Computed values

N_O substitutional defect near the amorphous SiO₂–amorphous InGaZnO₄ interface, model 2, 1.5 Å into the a-InGaZnO₄ from interface 1
functional: r²SCAN
remark: one site in one model; a metastable level in HSE06; the glass itself may hold the carrier; an unsure charge correction; the same calculation in HSE06 missed its lab check
thermodynamic charge-state transition energy (+3/+2) measured from the valence band top of amorphous InGaZnO₄: 0.20 eV

oxygen vacancy near the a-Al₂O₃/a-InGaZnO₄ interface, 6.4 Å into the a-InGaZnO₄ from interface 1
functional: HISS
remark: one site in one model; the glass itself may hold the carrier; the defect moves or rebonds away from this site; a lower structure may be missing; the same calculation in HSE06 missed its lab check
thermodynamic charge-state transition energy (+2/0) measured from the valence band top of amorphous InGaZnO₄: 3.55 eV